| Compound | System | Functional | Remark | Product-state length of the new Ge-Br bond [Å] |
|---|---|---|---|---|
| Ge(111) whose top-layer Ge atoms each carry one H | etch step (*Ge)2GeBr2 + Br(g) → (*Ge)GeBr3 + *Ge• (Br• breaking the Ge-Ge back bond; once the site has reacted with 1 HBr), surface area of 1.25 nm² per cell | r2SCAN+rVV10 | its electronic state is in doubt | 2.35 |